First-principles data

compound, symmetry, system, theory, remark, result, experimental value
NiCuTe, "F4̄3m, cubic", "-3% biaxial strain in the (001) plane, other dimensions held", PET-OMat-S (machine-learned potential), -, strain energy 21.99 meV atom⁻¹; mean in-plane stress σ∥ (positive = tensile) -7.532 GPa, -
CrAuSe₄, "P2/m, monoclinic", -, r2SCAN+rVV10, -, volume 22.0 Å3/atom, -
Zn5In2S8, I-4m2, -, LMBJ, -, calculated band gap 2.76 eV, Zn5In2S8 (hexagonal): band gap 2.84 eV
MgCuAs, "P6₃/mmc, hexagonal", -, PBEsol, -, crystal density 5.363 g/cm^3; avg. NN distance rNN 2.540 angstrom; unit-cell parameter a 4.058 angstrom; c lattice constant 7.068 angstrom; mean Mg-site bond distance (CN = 12) 2.935 angstrom, -
Mg₂Ir₃Sb, "P3̄m1, trigonal", -, r2SCAN+SOC, -, volume 15.4 Å3/atom, -
WTiRuNi, "Pmmm, orthorhombic", -, PBEsol, -, "DOS within ~0.2 eV of EF 0.917 states/eV per atom; Fermi velocity averaged over the Fermi surface 4.230 10⁵ m/s; GH 73.25 GPa; VRH Young's modulus 200.1 GPa; Drude ħω_p (rms average over x, y and z) 6.293 eV; directionally averaged resistivity–mean free path product 6.059 10⁻¹⁶ Ω m²", -
Zr₂TiPt₃GeSi₂, "Imm2, orthorhombic", +2.25% shear strain between [010] and [001], PBEsol+DMFT, -, highest long-lived on-site d-electron moment in the paramagnetic (PM) phase 0.021 Bohr magnetons; max. instantaneous d moment 1.560 Bohr magnetons, -
K₄Na₂PBi, "P6̄m2, hexagonal", -, HISS, -, bulk modulus B0 16 GPa, -
MnSiO3, Pmma, -, rVV10, not the ground state, magnetic moment per atom 1.00 Bohr magnetons per atom, -
Ca₃Zn₅O₈, "P3m1, trigonal", -, HSE03, -, calculated band gap 2.44 eV, -
Ga₃AlAsSb₃, "Pmm2, orthorhombic", -, LDA, -, calculated band gap 0.19 eV, -
ScPS₂Se₂, "C2, monoclinic", -, r2SCAN, doubtful, mean electronic dielectric constant ε∞ 6.420; zero-frequency electronic refractive index (directional average) 2.534, -